r2SCAN run on MgZnCd6S3Se5 (Cm) (remark: doubtful: it includes the strain energy of another functional's geometry) finished: mixing enthalpy with respect to Cm Mg2Cd6S3Se5 and Cm Zn2Cd6S3Se5 = -0.398 meV atom⁻¹